DFT results

Within PBE0-D3(BJ)/SMD//B3LYP-D4, the reaction Si(OH)3-SiH(SiH3)2 + HF2⁻ (Si-Si cleavage, aqueous, Si cluster model) (3 added explicit waters, c(etchant) = 1 mol/L, along the associative path) (remark: this method missed its lab check) is found to have a ΔG of the product complex vs. separated reactants (25 °C) of -79.9 kJ/mol.